Calculated properties

IrO2 [P42/mnm], C trapped at a vacancy of Ir, C next to 3 O by RPBE on rescaled r2SCAN geometries (remark: not checked against measurements) → binding energy of interstitial carbon to the vacancy excluding ZPE (positive for attraction) 4.10 eV, trapping energy of interstitial carbon at the vacancy (positive if trapping is favourable, including r2SCAN zero-point energy) 4.07 eV
Ag [Fm$\bar{3}$m, No. 225], C at a vacancy trap site, C next to 6 Ag by PBEsol on rescaled r2SCAN geometries (remark: not checked against measurements; a site further from the vacancy may bind it more) → binding energy of interstitial carbon to the vacancy excluding ZPE (positive for attraction) 0.01 eV, trapping energy of interstitial carbon at the vacancy (positive if trapping is favourable, including r2SCAN zero-point energy) 0.01 eV
vanadium silicide VSi$_2$ [P6$_2$22, No. 180], carbon trapped by the silicon vacancy, C next to 5 Si and 5 V by PBEsol on rescaled r2SCAN geometries (remark: not checked against measurements) → binding energy of interstitial carbon to the vacancy excluding ZPE (positive for attraction) 1.94 eV, trapping energy of interstitial carbon at the vacancy (positive if trapping is favourable, including r2SCAN zero-point energy) 2.00 eV
PtAl2 [Fm-3m], C trapped at a vacancy of Al, C next to 4 Al and 1 Pt, host Pt displaced off the lattice sites by PBEsol on rescaled r2SCAN geometries (remark: not checked against measurements; the lowest interstitial has a host atom off its site, which may take a high barrier to reach; in the undisturbed crystal it would dissolve less, bind to vacancies more strongly and perhaps move faster) → binding energy of interstitial carbon to the vacancy excluding ZPE (positive for attraction) 0.54 eV, trapping energy of interstitial carbon at the vacancy (positive if trapping is favourable, including r2SCAN zero-point energy) 0.52 eV